Calculated properties

* monoclinic ordered PtSi0.25Ge0.75 (Cm): DFT (r2SCAN) ⟨d⟩ from the Pt site to its 4 NNs 2.541 angstrom